GaAlSb2 (space group P-4m2), Re on Ga's site, an ordered alloy; r2SCAN+rVV10; Bader charge of the Re atom (defect charge +1) 0.03 e; Bader charge of the Re atom (defect charge 0) -0.02 e
SiOₓ (amorphous, x = 1.5, cell formula Si<sub>44</sub>O<sub>66</sub>), one Ar atom, at one cell's bottleneck, in a ring of 8 Si and 7 O atoms, centred 2.11 Å from the nearest atom of the undisturbed glass, closest contact Ar to O 2.58 Å; r2SCAN+rVV10 (remark: the glass is a bond-switching model); length of the hop over the barrier 4.4 Å; largest net move of an atom of the glass in the hop over the barrier 0.2 Å; barrier of that single hop from its shallower side (at coarser settings) 0.88 eV; barrier of that single hop from its deeper side (at coarser settings) 1.02 eV
clean AlN(10-10) surface, surface Al atom (bonded to 3 N, and to C of the adsorbate; 0.1 Å above the adsorbate-free surface's top heavy atom) beside intact adsorbed AlEt3, coverage 1.08 per nm²; r2SCAN ΔSCF on r2SCAN+rVV10 geometries (remark: its lab check passed, but had no case like this; partly dissociated, with a bond stretched by over 18%; its calibration, in a metal, may not carry over; at best metastable, as a reacted form is lower); core-level Al 2p3/2 binding energy (from the vacuum level of the adsorbate-free surface, calibrated to one measured line) 78.12 eV
monoclinic O<sub>2</sub>Zr (space group No. 14), Mg<sub>Zr</sub>–Mg<sub>Zr</sub> complex, charge -2, atom: O with 1 O at 1.49 Å, 1 Mg at 2.04 Å and 1 Zr at 2.23 Å, 2.0 Å from the defect; DFT-r2SCAN; Bader charge of O (ground state) -0.73 e; change in the Bader charge of O (from the perfect crystal) 0.57 e
the aqueous cleavage of the Sc-O bond of Sc(OH)2(H2O)-OSi(OH)3 (a cluster model of a silicate of Sc) by HF, 3 further explicit waters, etchant at 1 mol/L, a path on which the metal first binds the new group; r2SCAN-D4/SMD//B3LYP-D4 (remark: this method missed its lab check; the metal has fewer neighbors than in many solids, so may react far more easily than its film; the metal may hold too few waters; ωB97M-V's barriers on metals are below measured ones; forms with a further bridge, which can be much lower, were left out); Gibbs energy barrier at 25 °C (largest rise from the reactants or any minimum reached first) 47.4 kJ/mol; log10 of the Eyring rate per bond in s⁻¹ (25 °C, 1 mol/L of etchant) 4.5
alpha-AlF3 (space group R-3c), Ir on Al's site; DFT-r2SCAN (remark: this charge state isn't settled); distance from the Ir atom to its nearest neighbour, F (charge -1) 2.04 Å; displacement of the Ir atom from the lattice site (charge -1) 0.00 Å; distance from the Ir atom to its nearest neighbour, F (charge -2) 2.01 Å; displacement of the Ir atom from the lattice site (charge -2) 0.32 Å; distance from the Ir atom to its nearest neighbour, F (charge -4) 2.00 Å; displacement of the Ir atom from the lattice site (charge -4) 0.45 Å
amorphous In-Ga oxide (In:Ga = 2:1), In atom (bonded to 5 O; 3.64 Å from the defect) at interstitial H (charge -1; as H on metal; nearest metals Ga at 1.7 Å, In at 1.9 Å, Ga at 3.0 Å, In at 3.2 Å and In at 3.4 Å); LAK on r2SCAN geometries (remark: such values missed their lab check, which had only other elements; a learned potential made the glass; the structure isn't a minimum in HSE06; usually not the lowest form at this charge); quadrupole coupling C_Q of ¹¹⁵In 244 MHz
gas-phase reaction Rh(iPr-amd)(chd) → Rh(iPr-amd) + chd, chd: 1,3-cyclohexadiene, iPr-amd: N,N'-diisopropylacetamidinato; a collision-limit estimate on ωB97M-V//PBE0-D3(BJ) (remark: not checked against measurements; unsure, as CCSD(T) disagrees; a ground state's spin is unsure); log10 of an upper bound on the high-pressure rate constant in s⁻¹ (400 °C) -2.2
amorphous In-Ga-Zn oxide (In:Ga:Zn = 1:4:1), O atom (bonded to 1 In and 2 Ga; 3.84 Å from the defect) at an O vacancy (charge 0; the missing O was bonded to 1 In and 3 Ga; nearest metals Ga at 1.5 Å, Ga at 2.0 Å, Ga at 2.4 Å, In at 2.5 Å and Ga at 3.2 Å); DFT-r2SCAN (remark: such values missed their lab check; a learned potential made the glass); quadrupole coupling C_Q of ¹⁷O 4.10 MHz; field-gradient asymmetry η 0.84
a shorted capacitor of wurtzite Al0.67Sc0.33N (0001) between Mo(110) electrodes, 8 cation planes thick, ordered alloy with zigzag chains of the rarer cation, bcc Mo strained to fit the film, single domain, with 1/3 F added for each outermost cation at its top interface, polarized toward the top interface, at the interface that the polarization points toward; r2SCAN+rVV10 (remark: not checked against measurements); greatest height of the film's N beyond its outermost cations -0.35 Å
hexagonal GaN, point defect Pt<sub>Ga</sub>, charge +1, spin 1, about Cs symmetry, nucleus: Ga with 4 N at 1.93 to 1.96 Å, 3.22 Å from the atom with the most spin; PBEsol on HSE06 geometries (remark: the ground state is unsure; the isotropic part lacks core polarization); isotropic ⁶⁹Ga hyperfine coupling a -14.9 MHz; axial ⁶⁹Ga hyperfine coupling b (A∥ = a + 2b) 0.74 MHz
reaction H2* → 2 H* on Al/Sc-terminated Al3Sc(111) precovered with 16.4 Al per nm², 1.16 nm² cell; optB88-vdW//rev-vdW-DF2 (remark: the same calculation in rev-vdW-DF2 missed its lab check on clean surfaces' barriers; it binds differently on the clean surface); energy of the transition state less that on the clean surface, both relative to the gas 0.59 eV
hexagonal La<sub>2</sub>O<sub>3</sub> (space group No. 164), Si<sub>La</sub>–Al<sub>La</sub> complex, charge -1, atom: Si with 3 O at 1.72 to 1.79 Å, part of the defect; PBEsol ΔSCF on r2SCAN geometries (remark: such values missed their lab check; the frozen core may make Si's shifts 10 to 20% too large); core-level Si 2p binding-energy shift (relative to Si on La's site at charge +1) -1.37 eV
clean (111) facet of bixbyite-structured In<sub>2</sub>O<sub>3</sub>, F atom (in F5W; bonded to W, and to In of the surface; one of 2 alike) of reacted WF6 (split into F5W (on In and O) and F (on In)), coverage 0.56 per nm²; HSE06 ΔSCF on r2SCAN+rVV10 geometries (remark: not checked against measurements; other products may be lower); core-level F 1s binding-energy shift (relative to F bonded to W in gaseous WF6) -2.21 eV
uncovered (111) face of aluminum, band of the C-O stretch of CO bonded to Al (mixed with the C-O stretch of CO bonded to Ru; one mode per cell) at the reacting site after the step Ru(dmbd)(CO)3 → Ru(dmbd)(CO)2* + CO* (dmbd = 2,3-dimethylbutadiene), 1.1 nm² cell; r2SCAN+rVV10 (remark: the product may have lower forms); mean length of the stretching bonds 1.149 Å; Cartesian force constant between the bond's two atoms (along the bond) 98.2 eV/Å²; share of the named motion in the band 52 %
rhombohedral AlLaO<sub>3</sub> (space group No. 167), point defect Li<sub>i</sub>, in the lowest form on its migration path; DFT-r2SCAN (remark: rough, as the host's stress is far from linear; depends on the cell's size; not checked against measurements); relaxation volume (charge +1, Fermi level at the valence band top) 7.2 Å³; relaxation volume (charge +1, Fermi level at the conduction band bottom) 6.2 Å³